## gaseous SiCl2(OtBu), name: (tert-butoxo)dichlorosilicon
binary-encounter-Bethe (BEB) theory on Hartree-Fock orbitals with an ωB97M-V threshold results
remark: not checked against measurements
σ_max (total electron-impact ionization): 20.0 Å²
electron ionization (EI) cross-section peak energy: 76 eV

## amorphous HfO2/amorphous SiO2 stack sandwiched between TiN(001) electrodes with 1.7 additional oxygen atoms/nm², added O atom (bonded to 1 Ti at 1.70 Å and 1 Si at 1.81 Å with an angle of 160°; 2.0 Å into the amorphous SiO2 from the electrode's outer plane) at interstitial O (2.0 Å into the amorphous SiO2 from the electrode's outer plane) in a stack
LAK ΔSCF on r2SCAN geometries results
remark: atoms' shifts narrowly missed their lab check; one small model of the interface; the shift's zero is unsure by a few tenths of an eV; includes this model's interface dipole
O 1s XPS chemical shift from the mean binding energy 3–5.5 Å from the metal electrode in defect-free amorphous HfO2: -1.80 eV

## low-density amorphous structure of InGaZnO4 at 4.75 grams per cubic centimetre, O atom (neighbours Zn at 1.88 Å (which has 3 O), Zn at 1.92 Å (4 O), In at 2.08 Å (6 O); 2.48 Å from the defect) with the most spin in its sphere at interstitial H (charge 0; as H on metal; nearest metals Zn at 1.6 Å, In at 2.1 Å, Zn at 3.2 Å, In at 3.5 Å and Ga at 3.6 Å)
LAK on r2SCAN geometries results
remark: a learned potential made the glass; the structure isn't a minimum in HSE06; this form is never the stable one in HSE06
s contribution to the local spin moment in the PAW sphere: 0.005 electrons
spin-up minus spin-down p occupancy of the atom's PAW sphere: 0.172 electrons

## vapor-phase conversion of Pt(CH3)2 into PtH(CH3)2(NH2) via NH3 oxidative addition
CCSD(T)//ωB97X-D3(BJ) results
remark: the same calculation in ωB97M-V missed its lab check on activation energies; its basis overbinds saddles with such heavy atoms, so the barrier is probably too low
activation enthalpy at 298 K relative to the separated reactants on the singlet surface: 54.8 kJ/mol

## Si(110) surface covered with adsorbed hydrogen, reaction GaCl3(g) + H* → GaCl2* + HCl(g) (exchange with a surface group; the two bonds swap partners) at a surface Si atom, surface cell area 1.25 nm²
r2SCAN+rVV10 results
ZPE(adsorbed state before reaction) − ZPE(separated reactants): 0.01 eV

## dried non-crystalline SiO2 featuring exposed, strained Si sites and free OH groups at an areal density of 1.4 nm⁻², reaction O-H* + PH3 → O-PH2* + H2, 1.45 nm² surface unit cell
r2SCAN+rVV10 results
remark: this method missed its lab check on barriers; one patch of a glass that a learned potential made; other bonds change too; the slab has a lower form
activation barrier from the adsorbed state: 3.25 eV
ΔE‡ relative to the separated reactants: 2.59 eV

## aqueous oxidation of the Si-H bond of Si(SiH3)(CH3)(OH)-H (a cluster model of silicon with carbon) by HO2⁻, 1 M etchant, +3 explicit H2O, multi-step oxidation
ωB97M-V/SMD//B3LYP-D4 results
remark: this method missed its lab check
electronic energy of the reactant complex relative to the isolated reactants: -60.1 kJ/mol
electronic energy ΔE of the addition intermediate referenced to the free reactants: -47.8 kJ/mol
electronic energy of the second transition state relative to the separated reactants (H-O forms, Si-H breaks, O-O breaks and H transfer): 2.9 kJ/mol
E_elec(PC) rel. to isolated reactants: -509.7 kJ/mol

## F-43m GaAs containing 3.4×10²⁰ cm⁻³ of Si_Ga defects (1.56% of Ga sites), without spin-orbit coupling, periodic arrangement of neutral dopant atoms, undoped bulk r2SCAN cell dimensions
TASK on r2SCAN geometries results
remark: not checked against measurements
band velocity at the Fermi surface normalized to the undoped band's (corrected for the dopant array's band folding): 0.99
spectral weight of the unfolded band at the Fermi surface: 96 %
projection of the band onto Si atoms at the Fermi surface: 5.0 %
host band weight on the substitution site before doping (at the Fermi surface): 1.0 %